Q: What does r2SCAN+rVV10 give for AsBa₃O₄RuSc (P4/nmm, no. 129) (element: H)?
A: The mean binding energy of hydrogen atoms in the host's interstices is 0.22 eV, the volumetric strain ΔV/V_0 due to filling with H is 6.6 % and the moles of H atoms taken up per mole of host formula units is 2.